compound  theory  d(F–Si) at the transition state for the bond being cleaved [Å]  modulus of the imaginary harmonic frequency of the transition structure on a rigid slab [1/cm]  net adsorbate charge at the transition state from Bader analysis [e]  ΔZPE‡ (forward) [eV]
SiF4(ads) → SiF3(ads) + F(ads) on hexagonal MoSi2(10-11) (Si termination)  rev-vdW-DF2  1.76  114  -0.42  -0.04
SiH2F(a) → SiH2(a) + F(a) on the Mo(111) facet  rev-vdW-DF2  2.41  147  -1.01  -0.05